First-principles data

RbCuO$_2$ [Cmcm, No. 63], (100) slab, 7.3-Å-thick slab / HSE06 / ionization energy 4.8 eV
Zr$_2$N [P-3m1, No. 164], (10-10) slab, 14.1-Å-thick slab / WC / density of states within about 0.2 eV of the Fermi level 1.107 states/eV per atom
ScHfCu [I4mm, No. 107], (110) slab, 8.9-Å-thick slab / r2SCAN+SOC / work function 3.4 eV
1T-HfS$_2$ [P-3m1, No. 164] / revPBE0 / calculated widest gap near the Fermi level 2.597 eV / calculated gap between filled and empty levels 2.597 eV; vs experiment: band gap 2.0 eV (indirect)
PtAg$_5$ [P4/mmm, No. 123] / BLYP / density of states within about 0.4 eV of the Fermi level 0.374 states/eV per atom
Ir$_2$AlInO$_8$ [P-1, No. 2] / r²SCAN / calculated band gap 0.0 eV
TaSe$_2$ [R-3m, No. 166] / rVV10 / density of states within about 0.2 eV of the Fermi level 0.579 states/eV per atom / mean Fermi velocity 4.681 10⁵ m/s
vacancy-ordered double perovskite Rb$_2$TiBr$_6$, neutral rubidium-site vacancy, 36-atom simulation cell / r²SCAN (remark: doubtful) / net spin moment of the cell 1 μB
Zr$_2$BiAs [P6$_3$/mmc, No. 194], magnesium at the bismuth position, substituted fraction x = 1/8 / SevenNet-l3i5 (machine-learned potential) / substitution energy 2.0 eV
Ti$_2$WMoTe$_8$ [P-6m2, No. 187], neutral titanium-site vacancy, 48-atom supercell, referenced to the pure elements / r2SCAN+rVV10 (remark: doubtful: the cell, or its vacuum, may be too small for this result) / formation energy 3.1 eV
TiBi$_2$ [I4/mcm, No. 140], (101) slab, 11.2-Å-thick slab / PBEsol / work function 4.1 eV
MoNi5 [P-62m], V substituting for Mo, 1 in 6 / OFR2 (remark: doubtful: it includes the strain energy of another functional's geometry) / substitution energy -0.6 eV
CaMnAsH [P4/nmm, No. 129] / PBEsol / elastic constant C13 47.87 GPa / elastic constant C33 81.37 GPa / elastic constant C44 61.72 GPa / largest spin moment on one atom 1.784 μB / Poisson's ratio (Hill average) 0.220 / longitudinal speed of sound in a polycrystal 5.364 km/s
In$_3$Ga$_6$As$_8$Te [R3m, No. 160], dopants far apart / r²SCAN (remark: doubtful) / interaction energy of the pair (negative for attraction) 0.198 eV
Zn4AsP7 [P1] / r²SCAN / onset of strong absorption (10 per μm) 2.469 eV / reflectance at 589 nm 32.81 % / refractive index at 589 nm 3.677 / extinction coefficient at 589 nm 0.125 / refractive index at 193 nm 1.861 / extinction coefficient at 193 nm 2.654
BaSi$_2$ [C2/m, No. 12], (010) slab, 10.4-Å-thick slab / PET-MAD-S 1.6 (machine-learned potential) / surface energy 0.7 J/m²
Pd$_2$Zn$_5$ [P4/mbm, No. 127] / MACE-MPA-0 (machine-learned potential) / bulk modulus 101 GPa
Ba$_2$Sn$_3$S$_8$ [C2/m, No. 12], neutral tin-site vacancy (site 2 of 2), 26-atom simulation cell / B3PW91 / calculated widest gap near the Fermi level 1.911 eV / calculated gap between filled and empty levels 1.911 eV
InPbClI$_2$ [Cmcm, No. 63], isolated sheet, layer count 1 / SOGGA / electron effective mass 0.48 electron masses
LaY$_2$Ag$_6$Al$_6$ [Fmmm, No. 69] / r²SCAN / mean distance from La to its 16 nearest neighbours 3.437 Å
LiSbO2 [P4/nmm] / r²SCAN / hole mass (harmonic mean over directions) 0.566 m_e
Cu$_3$Si [P6$_3$/mmc, No. 194], (0001) slab, 6.1-Å-thick slab / PBEsol (remark: doubtful) / density of states within about 0.2 eV of the Fermi level 0.346 states/eV per atom
TiSi$_3$TaC$_5$ [P3m1, No. 156], zirconium at the tantalum position, substituted fraction x = 1/4 / BEEF-vdW (remark: doubtful: it includes the strain energy of another functional's geometry) / substitution energy 0.0 eV
SrIr$_2$Zn [R-3m, No. 166], neutral iridium-site vacancy, 32-atom simulation cell / optPBE-vdW / density of states within about 0.4 eV of the Fermi level 0.665 states/eV per atom